Calculated properties

- ordered GaP0.5As0.5 (#156): GGA-PBEsol (remark: without LO-TO splitting) highest phonon wavenumber at q = 0 (without LO–TO splitting) 350 cm⁻¹
- VNbO4 (vanadium niobium oxide) (#65): GGA-PBEsol E_f -2.54 eV atom⁻¹